Computed values

With r²SCAN, we obtain for substitutional gallium (Ga_Hf) near the interface in an amorphous HfO2-on-InGa3Zn2O8 stack, both layers amorphous (0.8 Å into the amorphous HfO2 from interface 2, at a site bonded to 6 O) (remark: one site in one model; involves a charge at which the stack's own anions bond to each other; the same calculation in HSE06 missed its lab check) a +1/-1 CTL referenced to the VBM of amorphous InGa3Zn2O8 of 0.30 eV.